Computed values

Sn₅CdTe₅Se in Cm, #8
functional: DFT-HSE06
remark: doubtful: it includes the strain energy of another functional's geometry
mixing enthalpy with respect to C2/m Sn₅CdSe₆ and C2/m Sn₅CdTe₆: 3.484 meV/atom